crystal, symmetry, theory, result
tetragonal Mo-Cr compound Mo4Cr, "I4/m, no. 87", r2SCAN, Mo 4d electron count per atom (filled states) 5.2; normalized first moment of the occupied Mo 4d projected density of states about E_F -2.91 eV; Cr 3d electron count per atom (filled states) 5.0; normalized first moment of the occupied Cr 3d projected density of states about E_F -2.29 eV
monoclinic radium tin sulfide (RaSnS2), "P2_1/c, no. 14", r2SCAN+rVV10, Sn 5s electron count per atom (filled states) 1.7; occupied Sn 5s band center relative to the valence band maximum -5.36 eV; Sn 5p electron count per atom (filled states) 2.0; S 3p electron count per atom (filled states) 5.0; occupied S 3p band center relative to the valence band maximum -1.97 eV
Ca2MnIr3Ga4, P-4m2, r2SCAN, Mn 3d electron count per atom (filled states) 5.5; normalized first moment of the occupied Mn 3d projected density of states about E_F -3.18 eV; Ir 5d electron count per atom (filled states) 8.3; normalized first moment of the occupied Ir 5d projected density of states about E_F -2.54 eV; Ga 4s electron count per atom (filled states) 1.3; normalized first moment of the occupied Ga 4s projected density of states about E_F -6.93 eV
monoclinic nickel titanium telluride (NiTi2Te4), "C2/m, no. 12", r2SCAN, Te 5p electron count per atom (filled states) 4.5; normalized first moment of the occupied Te 5p projected density of states about E_F -3.56 eV
monoclinic O4SbTa, "Pc, no. 7", r2SCAN, O 2p electron count per atom (filled states) 4.9; occupied O 2p band center relative to the valence band maximum -3.80 eV
triclinic C12H15Cl3, "P-1, no. 2", r2SCAN+rVV10, C 2p electron count per atom (filled states) 3.1; H 1s electron count per atom (filled states) 0.7; occupied H 1s band center relative to the valence band maximum -5.12 eV; Cl 3p electron count per atom (filled states) 5.2; occupied Cl 3p band center relative to the valence band maximum -2.55 eV
tetragonal platinum aluminum germanide (Pt6AlGe), "P4/mmm, no. 123", r2SCAN, Pt 5d electron count per atom (filled states) 9.0; normalized first moment of the occupied Pt 5d projected density of states about E_F -3.65 eV; Al 3p electron count per atom (filled states) 2.0; normalized first moment of the occupied Al 3p projected density of states about E_F -5.28 eV; Ge 4s electron count per atom (filled states) 1.6; normalized first moment of the occupied Ge 4s projected density of states about E_F -8.87 eV
rhombohedral B6Ba7IrO18, "R-3, no. 148", r2SCAN, O 2p electron count per atom (filled states) 5.1; occupied O 2p band center relative to the valence band maximum -3.22 eV
monoclinic fluorophenol, "P2_1, no. 4", r2SCAN+rVV10, F 2p electron count per atom (filled states) 5.3; occupied F 2p band center relative to the valence band maximum -5.79 eV
monoclinic cesium yttrium platinum telluride (CsYPtTe3), "P2_1/m, no. 11", r2SCAN+rVV10, Cs 5p electron count per atom (filled states) 6.0; normalized first moment of the occupied Cs 5p projected density of states about E_F -9.63 eV; Y 4d electron count per atom (filled states) 2.0; Pt 5d electron count per atom (filled states) 8.9; normalized first moment of the occupied Pt 5d projected density of states about E_F -4.00 eV; Te 5s electron count per atom (filled states) 1.8
Rb4La3NpSe8, R-3m, r2SCAN+rVV10, Rb 4p electron count per atom (filled states) 6.0; occupied Rb 4p band center relative to the valence band maximum -11.31 eV; La 5d electron count per atom (filled states) 1.7; La 4f electron count per atom (filled states) 0.2; occupied La 4f band center relative to the valence band maximum -1.78 eV; Np 6d electron count per atom (filled states) 1.9
orthorhombic strontium palladium silicide (Sr2PdSi), "Amm2, no. 38", r2SCAN, Pd 4d electron count per atom (filled states) 9.5; normalized first moment of the occupied Pd 4d projected density of states about E_F -3.23 eV; Si 3p electron count per atom (filled states) 3.8; normalized first moment of the occupied Si 3p projected density of states about E_F -1.93 eV
monoclinic C4H2N2NiO5S, "P2_1, no. 4", r2SCAN+rVV10, N 2p electron count per atom (filled states) 3.6; occupied N 2p band center relative to the valence band maximum -5.24 eV; H 1s electron count per atom (filled states) 0.4; occupied H 1s band center relative to the valence band maximum -7.72 eV; S 3p electron count per atom (filled states) 3.1; occupied S 3p band center relative to the valence band maximum -4.57 eV
orthorhombic Ba-Ag-In compound Ba6AgIn5, "Cmmm, no. 65", r2SCAN, In 5p electron count per atom (filled states) 2.7; normalized first moment of the occupied In 5p projected density of states about E_F -1.01 eV
rhombohedral zirconium indium sulfide (Zr2InS), "R3m, no. 160", r2SCAN, Zr 4d electron count per atom (filled states) 3.2; normalized first moment of the occupied Zr 4d projected density of states about E_F -2.74 eV; In 5s electron count per atom (filled states) 1.2; normalized first moment of the occupied In 5s projected density of states about E_F -5.58 eV; In 5p electron count per atom (filled states) 2.2; normalized first moment of the occupied In 5p projected density of states about E_F -2.39 eV
orthorhombic CaCoO10Si4, "Ccce, no. 68", r2SCAN+U, Co 3d electron count per atom (filled states) 7.1; occupied Co 3d band center relative to the valence band maximum -2.59 eV; Si 3p electron count per atom (filled states) 0.9; occupied Si 3p band center relative to the valence band maximum -5.90 eV; O 2p electron count per atom (filled states) 5.2; occupied O 2p band center relative to the valence band maximum -3.91 eV